Computed values

Within SCAN, cubic Ca4Fe (space group Pm-3m) (lattice parameters set to Ca4Pt values) is found to have a total magnetic moment per atom of 0.48 μ_B/atom. cubic perovskite CaFeO3 (space group Pm-3m) was studied in r²SCAN, where its total magnetic moment per atom equals 0.73 μ_B/atom. cubic Gd3AlC (space group Pm-3m) was studied in LDA, where its total magnetic moment per atom equals 4.24 μ_B/atom. rhombohedral NiZrO3 (space group R-3) (biaxial ε∥ = +1.5%, (10-10) plane) was studied in M06-SX, where its total magnetic moment per atom equals 0.40 μ_B/atom. alpha-titanium(III) bromide was studied in rVV10, where its total magnetic moment per atom equals 0.25 μ_B/atom. Within GGA-PBEsol, monoclinic NaAgFeBr4 (space group P2/m) is found to have a total magnetic moment per atom of 0.57 μ_B/atom. Within PBEsol+SOC, La2GaFeO6 (space group R-3) (remark: not the ground state) is found to have a total magnetic moment per atom of 0.50 μ_B/atom. Within GGA-PBEsol, beta-ErH2 (space group Fm-3m) (+2% biaxial strain in the (110) plane, other dimensions held) is found to have a total magnetic moment per atom of 0.81 μ_B/atom. monoclinic BaCuAuF6 (space group C2) was studied in HSE03, where its total magnetic moment per atom equals 0.00 μ_B/atom. Within r²SCAN, orthorhombic TaVIr2O8 (space group Immm) is found to have a total magnetic moment per atom of 0.05 μ_B/atom. cubic nickel disulphide (NiS2) (space group Pa-3) (lattice parameters set to AgS2 values) was studied in HSE, where its total magnetic moment per atom equals 0.67 μ_B/atom. cubic RuNiPt2 (space group Fm-3m) was studied in LDA, where its total magnetic moment per atom equals 0.39 μ_B/atom. Within LDA, monoclinic TiMnAu4 (space group C2/m) is found to have a total magnetic moment per atom of 0.70 μ_B/atom. Within LDA+SOC, tetragonal Pt8NiPd (space group P4/m) (biaxial ε∥ = -1.6%, (001) plane) is found to have a total magnetic moment per atom of 0.08 μ_B/atom. Within PBEsol+SOC, orthorhombic Rb2VCl3F (space group Immm) (uniaxially strained by +2.4% along [001]) (remark: not the ground state) is found to have a total magnetic moment per atom of 0.43 μ_B/atom. Within HSE06+D3(BJ), V2TeSe3 (space group P-3m1) is found to have a total magnetic moment per atom of 0.40 μ_B/atom. tetragonal AgMn2GaTe4 (space group I-42m) was studied in HSE (remark: not the ground state), where its total magnetic moment per atom equals 1.25 μ_B/atom. HfFe2Pd9 (space group P-3m1) was studied in optPBE-vdW (remark: not the ground state), where its total magnetic moment per atom equals 0.69 μ_B/atom. tetragonal CoPt8 (space group I4/mmm) (biaxial ε∥ = +1.5%, (001) plane) was studied in GGA-PBEsol, where its total magnetic moment per atom equals 0.45 μ_B/atom. Within HSEsol, monoclinic CuCo2Ni2 (space group C2/m) (remark: doubtful: the cell isn't fully relaxed) is found to have a total magnetic moment per atom of 1.10 μ_B/atom. rhombohedral NaFeO3 (space group R-3c) (lattice parameters set to NaRuO3 values) was studied in r²SCAN, where its total magnetic moment per atom equals 0.00 μ_B/atom. monoclinic Ba4ZnCuO6 (space group C2/m) was studied in sX-LDA, where its total magnetic moment per atom equals 0.08 μ_B/atom. Within rVV10, WV3S8 (space group P-6m2) is found to have a total magnetic moment per atom of 0.22 μ_B/atom. cubic CoMn (space group Pm-3m) was studied in vdW-DF2, where its total magnetic moment per atom equals 2.03 μ_B/atom. Within TM, AgNi2Ga (space group P4/mmm) (on the lattice of PdNi2Ga) is found to have a total magnetic moment per atom of 0.00 μ_B/atom. tetragonal gadolinium orthoniobate (GdNbO4) (space group I41/amd) was studied in HSE, where its total magnetic moment per atom equals 1.17 μ_B/atom. rhombohedral caesium hexafluoroosmate(V) (CsOsF6) (space group R-3m) (lattice parameters set to FrOsF6 values) was studied in GGA-PBEsol, where its total magnetic moment per atom equals 0.38 μ_B/atom. Within GGA-PBEsol, Co4Ni (space group Immm) (+1.2% biaxial strain in the (100) plane) is found to have a total magnetic moment per atom of 1.44 μ_B/atom. Within TM, VS2 (space group Pa-3) (on the lattice of MnS2) is found to have a total magnetic moment per atom of 1.00 μ_B/atom. Within HSE, B2 CoFe is found to have a total magnetic moment per atom of 2.50 μ_B/atom. When CoFe (Pm-3m) is measured, the saturation moment per atom is 2.5 μB (0 K). Within PBEsol+SOC, cubic FeGaSi (space group F-43m) (lattice parameters set to FeGaGe values) is found to have a total magnetic moment per atom of 0.00 μ_B/atom. orthorhombic K2VCl3F (space group Immm) was studied in MS1 (remark: not the ground state), where its total magnetic moment per atom equals 0.43 μ_B/atom.